First-principles data

When AlB2 (space group I4_1/amd) is calculated with r²SCAN, the net magnetic moment μ is 0.00 μ_B/atom.

We ran HSE06 on AuSiP (space group R3m) and found that its net magnetic moment μ is 0.00 μ_B/atom.

We ran r²SCAN on La2Ni2Sn (space group Cmmm) and found that its net magnetic moment μ is 0.00 μ_B/atom.

When Ca2Ga2O2Se3 (space group P-3m1) is calculated with optB86b-vdW, the net magnetic moment μ is 0.00 μ_B/atom.

We ran r²SCAN+rVV10 on CsCuBr4 (space group P21/c) and found that its net magnetic moment μ is 0.00 μ_B/atom.

When BaLa7Bi8 (space group R-3m) is calculated with r²SCAN+rVV10, the net magnetic moment μ is 0.00 μ_B/atom.

We ran PBEsol on CaMgPb2 (space group Fm-3m) and found that its net magnetic moment μ is 0.00 μ_B/atom.

When Mg2FeH6 (space group Fm-3m) is calculated with r²SCAN, the net magnetic moment μ is 0.00 μ_B/atom.

When AcBr2Cl (space group Cmcm) is calculated with r²SCAN+rVV10, the net magnetic moment μ is 0.00 μ_B/atom.

We ran HSE06+D3 on NH4GaBr4 (space group I4_1/a) and found that its net magnetic moment μ is 0.00 μ_B/atom.

We ran r²SCAN+rVV10 on CsLa3O2N2 (space group Cm) and found that its net magnetic moment μ is 0.00 μ_B/atom.

We ran LDA on KAuZn2 (space group R-3m) and found that its net magnetic moment μ is 0.00 μ_B/atom.